With TASK, we obtain for Ca₆SeS₅ (space group P-62m) a theoretical band gap of 3.94 eV.

Calculations on ordered Sn₀.₅Ge₀.₂₅Si₀.₂₅ (space group C2/m) with r2SCAN yield a formation energy of 0.10 eV per atom.

Calculations on ordered HfGa₀.₅Al₀.₅ (space group Fm-3m) with PBEsol yield a formation energy of -0.24 eV per atom.

Calculations on the hafnium zirconium platinum nitride HfZrPtN (space group P-6m2) with LAK yield a volume of 16.0 Å³ per atom.